When Rh3CoSb4S4 [R3] (on the lattice of CoRh3As4S4) is calculated with GW (G0W0@r2SCAN), the computed min. direct gap is 1.801 eV.